Relaxed structures from a DFT study of O on P's site at the P core of the 90° Shockley partial in InP (F-43m)

They can include metastable forms and reference structures, such as a clean host or a free molecule. Learned potentials proposed many of the starting structures, and made any amorphous part.

The defect in the dipole's cell (In288OP287, charge +1, net moment 2 μB), relaxed in r2SCAN:
576
Lattice="20.4103 -20.5032 0.021 22.9027 20.5032 -0.0398 0 0 16.707" pbc="T T T"
P 21.143 -7.269 0.004
P 28.304 -7.257 0.019
In 23.554 -6.398 0.006
In 30.704 -6.424 0.042
P 23.702 -3.842 0.01
In 18.934 -2.995 0.004
In 26.112 -2.957 0.004
P 19.327 -0.455 0.007
P 3.568 -0.448 0
P 26.555 -0.425 -0.012
In 8.175 0.44 0.026
In 21.751 0.433 -0.006
P 22.059 2.981 0.003
P 29.329 2.959 0.004
P 15.003 3.104 -0.009
In 31.829 3.66 0.046
In 17.385 3.904 0.004
In 24.483 3.853 0.004
P 31.881 6.272 -0.002
P 17.441 6.443 0.004
P 24.594 6.411 -0.003
In 19.837 7.28 -0.004
In 27.017 7.254 0
P 12.645 9.819 -0.018
P 19.843 9.83 -0.008
P 27.051 9.818 -0.018
In 15.036 10.669 0.01
In 22.239 10.689 -0.021
In 29.476 10.654 -0.015
P 14.986 13.217 0.037
P 30.792 -3.879 0.067
In 14.556 0.594 0.205
In 33.172 -3.04 0.287
P 33.858 -0.581 0.797
In 12.051 0.633 1.43
P 35.92 -0.641 1.688
P 12.751 -3.727 1.938
P 17.615 -17.517 2.039
In 12.673 -6.321 2.025
In 40.818 0.434 1.955
P 11.433 3.063 2.002
In 35.508 3.691 2.037
In 6.749 3.901 2.021
In 13.798 3.971 2.046
P 35.499 6.295 2.041
In 9.06 7.303 2.035
P 25.811 13.248 2.048
In 20.968 14.089 2.045
P 20.836 16.645 2.007
In 23.221 17.508 2.009
P 22.839 20.056 1.986
In 20.023 -16.658 2.058
P 19.908 -14.104 2.07
P 27.086 -14.062 2.069
In 15.017 -13.287 2.073
In 22.31 -13.243 2.076
P 15.034 -10.702 2.076
P 22.284 -10.689 2.083
P 29.447 -10.668 2.084
In 31.86 -9.891 2.095
In 10.216 -9.804 2.089
In 17.461 -9.838 2.083
In 24.682 -9.82 2.089
P 31.848 -7.363 2.105
P 17.519 -7.268 2.094
P 24.72 -7.269 2.096
P 10.236 -7.208 2.081
In 19.948 -6.413 2.094
In 27.119 -6.413 2.1
P 20.098 -3.852 2.106
P 27.216 -3.862 2.102
P 5.223 -3.84 2.076
In 36.502 -3.131 2.058
In 7.644 -2.967 2.115
In 15.285 -2.951 2.065
In 22.529 -2.975 2.096
In 29.61 -3.026 2.124
P 29.972 -0.489 2.082
P 15.857 -0.449 2.149
P 22.901 -0.431 2.095
In 4.755 0.43 2.091
In 18.252 0.422 2.133
In 25.337 0.449 2.058
P 4.396 2.974 2.052
P 18.495 2.975 2.095
P 25.685 2.994 2.094
In 20.897 3.845 2.099
In 28.142 3.826 2.105
P 21.001 6.402 2.088
P 28.233 6.392 2.088
P 13.842 6.496 2.082
In 30.683 7.187 2.092
In 16.251 7.282 2.087
In 23.405 7.27 2.087
P 16.241 9.824 2.09
P 23.435 9.831 2.071
P 30.71 9.781 2.068
In 18.637 10.667 2.077
In 25.846 10.684 2.068
P 18.584 13.216 2.059
In 28.228 14.096 2.052
In 34.23 -6.539 2.2
P 7.22 -0.415 2.205
P 33.009 2.841 2.21
P 34.171 -4.016 2.374
In 32.325 0.351 2.6
P 12.189 -0.405 3.852
In 37.08 0.41 3.892
P 39.576 -0.44 3.998
P 21.225 -17.524 4.147
P 13.865 -7.198 4.143
P 37.714 -3.908 4.148
In 11.61 -2.915 4.088
P 3.54 -0.462 4.136
In 1.123 0.429 4.104
In 28.813 0.423 4.125
P 14.905 2.983 4.126
P 36.846 2.956 4.095
P 7.912 3.123 4.138
In 39.281 3.824 4.086
In 10.3 3.972 4.095
P 10.259 6.499 4.124
In 34.306 7.212 4.135
P 22.173 13.23 4.133
P 29.508 13.282 4.134
In 24.574 14.083 4.131
P 24.441 16.641 4.102
In 19.643 17.525 4.087
In 23.615 -16.655 4.158
P 16.274 -14.116 4.153
P 23.503 -14.106 4.166
In 18.692 -13.256 4.159
In 25.892 -13.242 4.168
P 11.422 -10.7 4.174
P 18.677 -10.695 4.167
P 25.853 -10.697 4.176
In 28.247 -9.859 4.176
In 13.834 -9.788 4.156
In 21.089 -9.836 4.172
P 21.141 -7.277 4.179
P 28.248 -7.325 4.188
In 30.662 -6.587 4.195
In 16.318 -6.382 4.18
In 23.547 -6.405 4.183
In 9.028 -6.292 4.172
P 30.631 -4.071 4.187
P 23.683 -3.851 4.188
P 16.434 -3.815 4.196
P 9.056 -3.675 4.173
In 3.939 -3.01 4.151
In 18.907 -2.978 4.192
In 26.089 -2.982 4.188
P 26.42 -0.436 4.187
In 14.648 0.422 4.209
In 21.772 0.432 4.217
P 29.343 2.945 4.209
P 22.074 2.982 4.187
In 17.31 3.834 4.172
In 24.495 3.855 4.184
P 31.878 6.329 4.218
P 17.401 6.391 4.177
P 24.61 6.417 4.174
In 19.803 7.245 4.173
In 12.661 7.305 4.174
In 27.033 7.273 4.172
P 12.644 9.835 4.181
P 19.826 9.8 4.161
P 27.076 9.842 4.156
In 15.059 10.611 4.199
In 22.222 10.672 4.156
In 29.506 10.691 4.151
P 15.038 13.141 4.235
In 17.4 14.044 4.157
P 19.335 -0.442 4.258
In 8.259 0.616 4.306
In 31.846 3.746 4.293
In 32.926 -3.133 4.441
P 32.245 -0.654 5.103
In 10.963 0.63 5.797
P 30.198 -0.627 6.014
P 36.17 -0.506 6.055
In 40.825 0.43 6.091
P 17.602 -17.522 6.221
In 20.015 -16.665 6.237
In 15.072 -13.234 6.244
P 15.056 -10.664 6.242
P 5.208 -3.857 6.234
In 36.523 -3.053 6.218
In 7.626 -2.979 6.239
In 4.649 0.434 6.234
P 4.389 2.984 6.228
P 11.424 3.089 6.192
In 35.645 3.829 6.234
In 13.844 3.883 6.239
P 35.561 6.391 6.225
In 9.063 7.3 6.223
P 23.43 9.826 6.246
In 25.843 10.675 6.242
P 18.601 13.192 6.234
P 25.802 13.239 6.221
In 20.976 14.089 6.22
In 28.219 14.082 6.214
P 20.848 16.647 6.177
In 23.23 17.515 6.189
P 22.861 20.066 6.152
P 19.903 -14.108 6.251
P 27.085 -14.061 6.267
In 22.307 -13.249 6.258
P 22.28 -10.693 6.264
P 29.45 -10.666 6.266
In 31.856 -9.863 6.294
In 10.219 -9.799 6.262
In 17.482 -9.823 6.255
In 24.677 -9.826 6.264
P 17.535 -7.261 6.257
P 24.712 -7.275 6.274
P 31.848 -7.331 6.306
P 10.235 -7.205 6.261
In 34.249 -6.546 6.335
In 19.961 -6.409 6.269
In 27.114 -6.439 6.279
In 12.673 -6.324 6.252
P 20.11 -3.852 6.273
P 27.196 -3.889 6.285
P 12.742 -3.728 6.257
In 29.592 -3.118 6.263
In 22.538 -2.979 6.284
In 15.254 -2.927 6.304
P 7.054 -0.457 6.282
P 22.943 -0.439 6.303
In 18.105 0.43 6.328
In 25.361 0.456 6.311
P 18.471 2.975 6.267
P 25.684 3.001 6.282
In 20.885 3.837 6.268
In 28.131 3.843 6.272
In 6.75 3.902 6.255
P 13.83 6.43 6.252
P 20.994 6.397 6.263
P 28.23 6.405 6.268
In 16.236 7.249 6.272
In 30.669 7.23 6.29
In 23.4 7.264 6.258
P 16.245 9.791 6.288
P 30.704 9.811 6.252
In 18.639 10.644 6.251
P 34.216 -4.011 6.41
P 15.622 -0.38 6.416
P 33.228 2.928 6.387
In 33.888 0.455 6.707
P 10.533 -0.474 8.064
In 37.392 0.401 8.098
P 39.776 -0.459 8.23
P 21.225 -17.525 8.328
In 23.614 -16.655 8.339
P 16.284 -14.099 8.337
P 23.514 -14.099 8.346
In 18.7 -13.243 8.344
In 25.894 -13.197 8.346
P 18.681 -10.681 8.349
In 13.844 -9.815 8.339
P 13.897 -7.236 8.322
P 37.727 -3.943 8.284
In 3.965 -2.998 8.331
In 11.283 -2.957 8.256
P 26.677 -0.432 8.316
In 1.117 0.424 8.312
In 29.177 0.422 8.297
P 36.885 2.926 8.304
P 7.936 2.998 8.318
P 29.399 2.967 8.335
P 15.002 3.105 8.347
In 39.293 3.844 8.29
In 10.28 3.948 8.296
P 10.252 6.479 8.309
In 34.309 7.221 8.323
In 12.658 7.283 8.338
P 19.84 9.833 8.348
P 27.05 9.817 8.336
In 22.236 10.693 8.334
In 29.471 10.662 8.337
P 29.44 13.23 8.314
P 22.184 13.251 8.316
In 17.405 14.017 8.318
In 24.587 14.099 8.31
P 24.458 16.659 8.286
In 19.662 17.489 8.275
P 11.422 -10.692 8.355
P 25.879 -10.652 8.353
In 21.094 -9.823 8.354
In 28.279 -9.8 8.352
P 21.148 -7.263 8.362
P 28.311 -7.251 8.367
In 8.953 -6.405 8.351
In 16.341 -6.405 8.35
In 23.559 -6.394 8.367
In 30.713 -6.413 8.385
P 30.794 -3.852 8.381
P 8.86 -3.839 8.35
P 16.489 -3.845 8.352
P 23.711 -3.835 8.373
In 18.943 -2.989 8.37
In 26.124 -2.956 8.377
P 3.566 -0.448 8.359
P 19.345 -0.449 8.376
In 8.169 0.44 8.381
In 21.776 0.432 8.383
P 22.061 2.983 8.363
In 17.383 3.907 8.361
In 24.483 3.854 8.366
P 31.892 6.318 8.373
P 17.438 6.446 8.364
P 24.593 6.412 8.353
In 19.833 7.284 8.352
In 27.017 7.252 8.357
P 12.645 9.818 8.354
In 15.05 10.628 8.376
P 15.019 13.168 8.412
In 31.891 3.725 8.455
In 33.22 -3.123 8.555
In 14.553 0.595 8.559
P 34.019 -0.666 9.075
In 12.046 0.633 9.783
P 36.048 -0.651 10.006
P 12.75 -3.725 10.293
P 17.626 -17.515 10.411
In 20.032 -16.653 10.421
P 19.915 -14.099 10.43
P 27.09 -14.053 10.425
In 15.028 -13.285 10.428
In 22.316 -13.236 10.433
P 15.041 -10.699 10.431
P 22.295 -10.681 10.439
P 29.45 -10.649 10.442
In 10.218 -9.798 10.448
In 17.467 -9.833 10.439
In 24.693 -9.808 10.445
P 10.237 -7.203 10.436
In 12.674 -6.319 10.381
P 5.22 -3.837 10.433
In 36.567 -3.153 10.385
In 15.284 -2.949 10.419
In 25.479 0.43 10.438
In 40.837 0.439 10.364
P 4.396 2.979 10.408
P 25.706 2.986 10.439
P 11.431 3.063 10.358
In 35.542 3.686 10.402
In 28.162 3.799 10.45
In 6.749 3.909 10.376
In 13.796 3.971 10.401
P 35.512 6.291 10.396
P 20.998 6.408 10.443
P 28.241 6.374 10.433
P 13.843 6.496 10.441
In 9.063 7.319 10.393
In 23.402 7.275 10.441
P 23.433 9.835 10.426
P 30.705 9.804 10.423
In 18.639 10.668 10.438
In 25.845 10.686 10.422
P 18.587 13.217 10.428
P 25.809 13.25 10.404
In 20.972 14.088 10.408
In 28.225 14.099 10.407
P 20.841 16.643 10.381
In 23.225 17.509 10.375
P 22.853 20.058 10.363
In 31.856 -9.851 10.457
P 17.528 -7.262 10.451
P 24.739 -7.256 10.451
P 31.844 -7.314 10.472
In 34.244 -6.547 10.546
In 19.959 -6.405 10.453
In 27.138 -6.394 10.454
P 20.122 -3.843 10.466
P 27.258 -3.842 10.462
In 7.641 -2.965 10.47
In 22.559 -2.965 10.468
In 29.658 -3.007 10.48
P 30.127 -0.48 10.483
P 15.856 -0.448 10.502
P 22.998 -0.427 10.455
In 4.752 0.434 10.451
In 18.249 0.426 10.489
P 18.494 2.979 10.45
In 20.895 3.852 10.454
In 30.674 7.219 10.452
In 16.253 7.281 10.452
P 16.245 9.822 10.469
P 7.217 -0.413 10.562
P 33.054 2.81 10.591
P 34.227 -4.018 10.664
In 32.538 0.27 10.889
P 12.183 -0.407 12.205
In 37.003 0.361 12.331
In 11.607 -2.916 12.442
P 39.533 -0.445 12.376
In 10.301 3.981 12.449
P 21.235 -17.518 12.51
In 23.623 -16.643 12.516
P 16.269 -14.125 12.512
P 23.516 -14.092 12.522
In 18.687 -13.257 12.517
In 25.904 -13.216 12.524
P 11.425 -10.707 12.527
P 18.681 -10.695 12.522
P 25.88 -10.665 12.532
In 13.834 -9.792 12.511
In 21.095 -9.829 12.528
In 28.273 -9.799 12.533
P 21.159 -7.269 12.535
P 28.299 -7.254 12.544
P 13.867 -7.201 12.496
In 16.319 -6.382 12.534
In 23.57 -6.39 12.542
In 9.027 -6.291 12.527
P 37.7 -3.899 12.527
P 16.437 -3.814 12.548
P 23.739 -3.835 12.549
P 9.055 -3.675 12.526
In 3.938 -3.009 12.512
In 18.911 -2.976 12.542
P 3.541 -0.46 12.499
In 1.125 0.433 12.481
In 21.793 0.43 12.547
P 36.845 2.92 12.464
P 14.905 2.983 12.479
P 22.08 2.982 12.532
P 7.915 3.128 12.491
In 17.31 3.836 12.528
In 39.272 3.814 12.454
In 24.503 3.851 12.528
P 17.403 6.392 12.539
P 24.611 6.414 12.52
P 10.262 6.508 12.477
In 34.311 7.203 12.492
In 12.662 7.32 12.526
In 19.804 7.25 12.53
In 27.035 7.265 12.516
P 19.827 9.804 12.522
P 27.076 9.837 12.504
P 12.643 9.852 12.532
In 22.223 10.674 12.514
In 29.502 10.698 12.509
P 22.174 13.232 12.496
P 29.506 13.287 12.489
In 17.392 14.054 12.52
In 24.575 14.084 12.49
P 24.44 16.642 12.468
In 19.633 17.527 12.458
In 30.701 -6.431 12.561
P 30.746 -3.887 12.574
In 26.158 -2.957 12.573
O 33.09 -0.774 12.643
P 19.349 -0.44 12.601
P 26.61 -0.424 12.57
In 14.642 0.423 12.558
P 29.352 2.958 12.565
In 31.823 3.769 12.629
P 31.878 6.343 12.555
In 15.053 10.643 12.565
P 15.02 13.178 12.613
In 33.073 -2.909 12.657
In 29.087 0.397 12.657
In 8.262 0.62 12.659
In 10.962 0.632 14.149
P 35.901 -0.516 14.432
In 40.781 0.421 14.469
P 11.426 3.091 14.543
P 20.832 16.652 14.549
P 22.832 20.067 14.514
P 17.6 -17.525 14.583
In 20.012 -16.663 14.594
P 19.905 -14.105 14.606
P 27.091 -14.052 14.62
In 15.031 -13.276 14.598
In 22.309 -13.24 14.611
P 15.04 -10.695 14.594
P 22.293 -10.682 14.617
P 29.454 -10.65 14.618
In 10.218 -9.805 14.614
In 17.467 -9.84 14.607
In 24.692 -9.803 14.617
In 31.856 -9.833 14.638
P 17.53 -7.274 14.608
P 10.234 -7.21 14.613
P 24.749 -7.248 14.629
In 19.957 -6.415 14.618
In 27.153 -6.379 14.638
In 12.671 -6.329 14.604
P 5.211 -3.858 14.589
P 20.112 -3.857 14.619
P 12.74 -3.731 14.608
In 7.629 -2.979 14.593
In 22.543 -2.981 14.624
In 36.478 -3.017 14.585
P 7.061 -0.456 14.636
P 22.948 -0.441 14.633
In 33.286 0.164 14.596
In 4.658 0.438 14.589
In 25.372 0.446 14.621
P 4.396 2.988 14.582
P 18.475 2.972 14.616
P 25.68 2.996 14.625
In 35.553 3.717 14.573
In 20.888 3.835 14.614
In 28.123 3.849 14.63
In 6.756 3.91 14.609
In 13.846 3.886 14.59
P 35.521 6.31 14.575
P 13.833 6.432 14.599
P 20.997 6.396 14.614
P 28.226 6.409 14.616
In 30.668 7.225 14.639
In 9.067 7.315 14.574
In 16.235 7.261 14.627
In 23.405 7.261 14.607
P 16.241 9.805 14.645
P 23.434 9.822 14.598
P 30.703 9.807 14.603
In 18.637 10.654 14.609
In 25.846 10.671 14.592
P 18.592 13.202 14.597
P 25.806 13.235 14.574
In 20.969 14.094 14.58
In 28.221 14.082 14.572
In 23.217 17.518 14.55
P 31.837 -7.298 14.653
In 34.204 -6.428 14.682
P 27.312 -3.826 14.656
In 15.251 -2.928 14.653
In 29.716 -2.93 14.682
P 30.444 -0.466 14.685
In 18.1 0.429 14.665
P 33.117 2.778 14.656
P 34.129 -3.876 14.764
P 15.618 -0.381 14.763
P 10.538 -0.474 16.416
In 37.203 0.378 16.434
In 11.285 -2.958 16.608
P 39.644 -0.452 16.571
In 29.026 0.411 16.619
In 39.256 3.83 16.634
In 10.283 3.949 16.646
P 24.46 16.656 16.635
In 19.615 17.505 16.631
P 21.228 -17.526 16.678
In 23.616 -16.654 16.691
P 16.267 -14.11 16.689
P 23.514 -14.099 16.697
In 18.685 -13.251 16.694
In 25.893 -13.198 16.698
P 11.415 -10.711 16.704
P 18.673 -10.689 16.7
P 25.877 -10.653 16.707
In 13.835 -9.828 16.688
In 21.088 -9.828 16.703
In 28.275 -9.803 16.707
P 13.891 -7.247 16.672
In 8.955 -6.407 16.703
In 16.334 -6.412 16.699
P 16.481 -3.852 16.7
P 37.675 -3.921 16.656
P 8.863 -3.841 16.702
In 3.966 -2.998 16.683
In 1.119 0.423 16.656
P 36.841 2.921 16.652
P 7.939 2.998 16.669
P 10.255 6.48 16.657
In 34.292 7.197 16.664
In 12.661 7.284 16.683
P 22.185 13.247 16.667
P 29.444 13.224 16.669
In 17.382 14.04 16.673
In 24.588 14.096 16.662
